First-principles data

crystal  space group  case  theory  energy of formation [eV per atom]
Ru4Al5Ge (ruthenium aluminum germanide)  Cmmm  -  PET-OMAD-S (machine-learned potential)  -0.62
Pb4HfZr3S12  Pm  -  r²SCAN  -1.37
Ti2S (titanium sulfide)  P6_3/mmc  -  PET-MAD-S 1.6 (machine-learned potential)  -1.17
SrTiV2O8 (strontium titanium vanadium oxide)  P-3m1  starting from the P-3m1 structure  HSE  -2.86